zirconium aluminum nitride Zr₆AlN [R3̄, No. 148] / r²SCAN / calculated band gap 0.0 eV
wurtzite CdO [P6₃mc, No. 186] / HSE / calculated band gap 1.1 eV; vs lab value: CdO (Fm-3m): optical gap = 2.3 eV (direct)
Nb₂CSSe [P3m1, No. 156] / rVV10 / calculated band gap 0.0 eV
Ca-Mg-Sc compound Ca₃Mg₄Sc [P4/mmm, No. 123] / HSE / calculated band gap 0.0 eV